First-principles data

(110) Nb1 Ti2 Zn3 surface (#123), thickness t = 4.0 Å by PBEsol -> N(E) within ~0.2 eV of E<sub>F</sub> 1.729 states/eV per atom
(101) MoSi2-type Au<sub>2</sub>Al surface (#139), thickness t = 12.4 Å by MS0 -> N(E) within ~0.2 eV of E<sub>F</sub> 0.241 states/eV per atom